When the reaction Hf(NMe2)4 → Hf(NMe2)3* + NMe2* (Hf(NMe2)4 = tetrakis(dimethylamido)hafnium) at a full inhibitor layer of aniline (bound by aniline → C6H6N* + ½ H2; 3.9 per nm²), less one molecule per cell, on pristine Cu(100) (1.01 nm² cell) is calculated with optB88-vdW//r2SCAN+rVV10 (remark: not checked against measurements), the ΔE‡ relative to the separated reactants is 0.00 eV, the activation energy from the adsorbed state is 1.33 eV and the ΔE_r for forming the adsorbed products from the non-interacting reactants is -0.46 eV.
We ran r2SCAN+rVV10 on the reaction O-H* + CoCp(CO)2 → O-Co(CO)2* + CpH (CoCp(CO)2 = dicarbonyl(cyclopentadienyl)cobalt) at a full inhibitor layer of acetic acid (bound by AcOH + OH* → C2H3O2* + H2O; 3.4 per nm²) on a-SiO₂ with a surface OH coverage of 4.1 per nm² (1.45 nm² cell) (remark: not checked against measurements; from a constrained structure, not a true saddle; one patch of a glass that a learned potential made; the slab has a lower form) and found that its ΔE‡ relative to the separated reactants is 2.24 eV, its activation energy from the adsorbed state is 2.93 eV and its inhibitor-induced shift in transition-state energy (inhibited minus uninhibited surface, each at its best site) is 1.12 eV.
When the reaction C6H11O* + H2O → C6H12O + OH* at a full inhibitor layer of 3-hexyne (bound by hexyne + H* → C6H11*; 2.8 per nm²) on wurtzite CoO(0001) with 5.7 bridging OH per nm² (a model of cobalt's native oxide) (1.40 nm² cell) is calculated with rev-vdW-DF2//r2SCAN+rVV10 (remark: r2SCAN+rVV10 missed its lab check on layers' densities and losses; a higher saddle may lie on the way; the top comes before the co-reactant splits; this method nearly closes the oxide's gap), the ΔE‡ relative to the separated reactants is 0.60 eV.
When the reaction MeSO3H → O3SMe* + H* (by O-H scission; MeSO3H = methanesulfonic acid) on pristine Ru(0001) (1.01 nm² cell) is calculated with rev-vdW-DF2//r2SCAN+rVV10 (remark: r2SCAN+rVV10 missed its lab check on barriers), the ΔE‡ relative to the separated reactants is -0.78 eV.
When the reaction [C4H10Si]H* + HfCl4 → [C4H10Si]HfCl3* + HCl at a full inhibitor layer of butylsilane (bound by SiH3(nBu) → SiC4H11* + ½ H2; 4.7 per nm²), less one molecule per cell, on pristine W(110) (1.48 nm² cell) is calculated with r2SCAN+rVV10 (remark: not checked against measurements; the reference layer relaxed to a lower form; the top may be a constrained point on the way into the layer), the ΔE‡ relative to the separated reactants is -0.09 eV.
We ran optB88-vdW//r2SCAN+rVV10 on the reaction Mo(CO)6 → Mo(CO)5* + CO* at a full inhibitor layer of CF3COOH (bound by CF3COOH → C2O2F3* + ½ H2; 5.6 per nm²), less one molecule per cell, on TiN(100) (clean surface) (1.78 nm² cell) (remark: not checked against measurements; from a constrained structure, not a true saddle) and found that its ΔE‡ relative to the separated reactants is 0.22 eV, its activation energy from the adsorbed state is 1.10 eV and its inhibitor-induced shift in transition-state energy (inhibited minus uninhibited surface, each at its best site) is 1.03 eV.
When the reaction O-H* + Hf(NMe2)4 → O-Hf(NMe2)3* + HNMe2 (Hf(NMe2)4 = tetrakis(dimethylamido)hafnium) at a full inhibitor layer of 1-octanethiol (bound by OctSH + OH* → C8H17S* + H2O; 4.2 per nm²) on a-HfO₂ with a surface OH coverage of 6.7 per nm² (1.19 nm² cell) is calculated with ωB97M-V//r2SCAN+rVV10 (remark: not checked against measurements; from a constrained structure, not a true saddle; one patch of a glass that a learned potential made), the ΔE‡ relative to the separated reactants is 4.19 eV, the activation energy from the adsorbed state is 4.95 eV and the inhibitor-induced shift in transition-state energy (inhibited minus uninhibited surface, each at its best site) is 6.32 eV.
When the reaction MoCl5 → MoCl4* + Cl* at a full inhibitor layer of phenylphosphonic acid (bound by PhPO3H2 → PC6H6O3* + ½ H2; 2.0 per nm²) on pristine Mo(110) (1.54 nm² cell) is calculated with optB88-vdW//r2SCAN+rVV10 (remark: not checked against measurements; from a constrained structure, not a true saddle; the inhibitors move aside, over an unknown barrier), the ΔE‡ relative to the separated reactants is -1.40 eV.
When the reaction CoCp(CO)2 → Co(CO)2* + C5H5* (CoCp(CO)2 = dicarbonyl(cyclopentadienyl)cobalt) at a full inhibitor layer of acetylacetone (enol) (bound by Hacac → C5H7O2* + ½ H2; 2.7 per nm²) on pristine Co(0001) (1.47 nm² cell) is calculated with rev-vdW-DF2//r2SCAN+rVV10 (remark: not checked against measurements; a higher saddle may lie on the way; an unconfirmed saddle; the inhibitors move aside, over an unknown barrier), the ΔE‡ relative to the separated reactants is 1.95 eV, the activation energy from the adsorbed state is 2.42 eV and the inhibitor-induced shift in transition-state energy (inhibited minus uninhibited surface, each at its best site) is 4.19 eV.
We ran HSE06-D3(BJ)//r2SCAN+rVV10 on the reaction [C4H9O3P]H* + Hf(NMe2)4 → [C4H9O3P]Hf(NMe2)3* + HNMe2 (Hf(NMe2)4 = tetrakis(dimethylamido)hafnium) at a full inhibitor layer of butylphosphonic acid (bound by BuPO3H2 + OH* → PC4H10O3* + H2O; 1.4 per nm²) on native oxide of tungsten, modeled as amorphous WO₃ with 4.1 OH per nm² (1.46 nm² cell) (remark: not checked against measurements; from a constrained structure, not a true saddle; its electronic state is in doubt; may be too low, as electrons probably enter the slab's coarsely sampled conduction band; one patch of a glass that a learned potential made; the true top may be higher) and found that its ΔE‡ relative to the separated reactants is -1.15 eV.
When the reaction Ru(acac)2(CO)2 → RuC12H14O6* (in which its C bonds to the surface's O; Ru(acac)2(CO)2 = bis(acetylacetonato)dicarbonylruthenium) on hydroxylated monoclinic ZrO₂(-111) with 4.5 bridging OH nm⁻² (1.33 nm² cell) is calculated with rev-vdW-DF2//r2SCAN+rVV10 (remark: r2SCAN+rVV10 missed its lab check on barriers; the saddle may be that of another motion), the ΔE‡ relative to the separated reactants is 1.07 eV.
When the reaction N-[C6H12BO2]* + Hf(NMe2)4 → N-Hf(NMe2)3* + [C6H12BO2]NMe2 (Hf(NMe2)4 = tetrakis(dimethylamido)hafnium) at a full inhibitor layer of pinacolborane (bound by HBpin + H* → BC6H12O2* + H2; 1.7 per nm²) on amorphous Si₃N₄ with surface densities of 4.3 NH₂ and 4.3 NH per nm² (1.16 nm² cell) is calculated with rev-vdW-DF2//r2SCAN+rVV10 (remark: not checked against measurements; its edge-sharing tetrahedra may be unusually reactive; one patch of a glass that a learned potential made; the slab has a lower form), the ΔE‡ relative to the separated reactants is 1.42 eV, the activation energy from the adsorbed state is 2.18 eV, the ΔE_r for forming the adsorbed products from the non-interacting reactants is 0.76 eV and the reaction energy to the fully separated products, referenced to the separated reactants is -0.21 eV.
When the reaction Mo(CO)6 → Mo(CO)5* + CO at a full inhibitor layer of octylphosphonic acid (bound by OctPO3H2 → OctPO3H2*; 4.5 per nm²) on a-Al₂O₃ with a surface OH coverage of 7.2 per nm² (1.11 nm² cell) is calculated with r2SCAN+rVV10 (remark: not checked against measurements; a structure isn't fully relaxed; from a constrained structure, not a true saddle; one patch of a glass that a learned potential made; the reference layer relaxed to a lower form; the slab has a lower form), the ΔE‡ relative to the separated reactants is 5.98 eV and the activation energy from the adsorbed state is 6.50 eV.
When the reaction [C6H5N]H* + Ru(EtCp)2 → [C6H5N]Ru(EtCp)* + EtCpH (Ru(EtCp)2 = bis(ethylcyclopentadienyl)ruthenium) at a full inhibitor layer of aniline (bound by aniline + OH* → C6H6N* + H2O; 2.7 per nm²), less one molecule per cell, on model native oxide of Mo: a-MoO₃, 4.1 OH nm⁻² (1.46 nm² cell) is calculated with HSE06-D3(BJ)//r2SCAN+rVV10 (remark: not checked against measurements; one patch of a glass that a learned potential made), the ΔE‡ relative to the separated reactants is 1.64 eV, the activation energy from the adsorbed state is 2.74 eV and the ΔE_r for forming the adsorbed products from the non-interacting reactants is 0.62 eV.
When the reaction Cl* + PH2(tBu) → PH(tBu)* + HCl (PH2(tBu) = (tert-butyl)phosphine) on Si0.5Ge0.5(100)-(2×1), with one Cl on each dimer atom (1.22 nm² cell) is calculated with r2SCAN+rVV10 (remark: this method missed its lab check on barriers; one random arrangement of the alloy), the ΔE‡ relative to the separated reactants is 0.41 eV and the largest local barrier along the path, from an on-path minimum is 0.82 eV.